First-principles data

Al substituted at the Ru position in non-crystalline Ru72B28, avg. over sites
functional: RPBE on r2SCAN geometries
remark: not checked against measurements; a learned potential made the glass; sites were chosen for an easy hop of the host's atom
vacancy exchange barrier with a neighboring Ru vacancy: 0.29 eV